DFT results

compound, system, method, remark, A_iso(⁶⁹Ga) [MHz], ⁶⁹Ga anisotropic hyperfine parameter b (A∥ = a + 2b) [MHz]
alpha-GaN, "defect pair of an indium-on-gallium substitution and a calcium-on-gallium substitution, charge +1, spin 1, about Cs symmetry, nucleus: Ga with 4 N at 1.92 to 1.96 Å, 1.96 Å from the atom with the most spin, mean of 2 alike", r²SCAN on HSE06 geometries, the isotropic part lacks core polarization; in a test radical the isotropic part was over 25% off the all-electron value, -44.5, 1.13